ILa2O4Yb [P4/mmm], +2% biaxial strain in the (001) plane
functional: hybrid DFT (HSE06)
εzz (z normal to the (001) plane): -1.260 %

Al4Hf2Y [I4/mmm], +1.6% biaxial strain in the (001) plane
functional: DFT (r2SCAN)
εzz (z normal to the (001) plane): -1.091 %

CCoPdY2 [P4/mmm], +2% biaxial strain in the (001) plane
functional: DFT (r2SCAN)
εzz (z normal to the (001) plane): -0.472 %

Rh4Y3Zr [P4/mmm], +2% biaxial strain in the (001) plane
functional: DFT (r2SCAN)
εzz (z normal to the (001) plane): -2.224 %

CuAu-ordered AsGa2P, +1% biaxial strain in the (001) plane
functional: DFT (PBEsol)
εzz (z normal to the (001) plane): -0.896 %

Pb4SnSe3Te2 [I4mm], +2% biaxial strain in the (001) plane
functional: hybrid DFT (HSE06)
εzz (z normal to the (001) plane): -0.425 %

MoPd9Ta2 [P4/mmm], +1.2% biaxial strain in the (001) plane
functional: DFT (PBEsol)
εzz (z normal to the (001) plane): -1.408 %

Ba2MgS2Br2 [I4/mmm], +2.4% biaxial strain in the (001) plane
functional: hybrid DFT (HSE06)
εzz (z normal to the (001) plane): -1.519 %

FePt2Ni [P4/mmm], +1.5% biaxial strain in the (001) plane
functional: DFT (r2SCAN)
εzz (z normal to the (001) plane): -1.738 %

Co2FeNi [I-4m2], -0.8% biaxial strain in the (001) plane
functional: DFT (PBEsol)
εzz (z normal to the (001) plane): 0.970 %

Al8Cu4Np [I4/mmm], +3% biaxial strain in the (001) plane
functional: DFT (PBEsol)
εzz (z normal to the (001) plane): -1.646 %

CaMn2P2 [I4/mmm], -0.5% biaxial strain in the (001) plane
functional: DFT (PBEsol)
εzz (z normal to the (001) plane): 0.570 %